Ge(100)-(2×1), with one H on each dimer atom, surface Ge atom (bonded to 3 Ge, and to N of the adsorbate; level with the adsorbate-free surface's top heavy atom) beside the adsorbed product of the step Ge-H* + SiMe3(NMe2) → Ge-NMe2* + SiHMe3, coverage 0.78 per nm²
functional: r2SCAN on r2SCAN+rVV10 geometries
remark: the product may have lower forms
Bader effective charge of germanium in the ground state: 0.57 e
final-state partial charge on Ge from Bader analysis, including the charge of the core hole: 0.31 e

Si0.5Ge0.5(100)-(2×1), with one H on each dimer atom, surface Ge atom (bonded to 3 Ge, and to Ru of the adsorbate; 1.2 Å below the adsorbate-free surface's top heavy atom) beside reacted RuO4 (split into O3Ru (on Ge and Si) and O (on Si)), coverage 0.82 per nm²
functional: r2SCAN on r2SCAN+rVV10 geometries
remark: one random arrangement of the alloy; other products may be lower
Bader effective charge of germanium in the ground state: 0.15 e
final-state partial charge on Ge from Bader analysis, including the charge of the core hole: -0.18 e

α-quartz GeO2 in P3121, vacancy of Ge next to interstitial H, charge -1, atom: Ge with 4 O at 1.68 to 1.81 Å, 2.9 Å from the defect
functional: DFT (r2SCAN)
ground-state partial charge on germanium from Bader analysis: 2.44 e
change in Ge Bader charge relative to the perfect crystal: -0.08 e